Within rev-vdW-DF2, the reaction Ir(C2H4)2(Cp)* → Ir(C2H4)2* + (Cp)* on Ir(211) precovered with 5.5 H per nm² (1.82 nm² cell) (remark: the barrier may be far too high, as the path may not begin at the reactant's lowest pose) is found to have a Ir-C distance in the transition state (breaking bond) of 3.24 Å, a magnitude of the transition state's imaginary frequency (rigid slab) of 70 cm-1, a net Bader charge on the adsorbate in the transition state of -0.33 e and a zero-point correction to the forward barrier of -0.06 eV.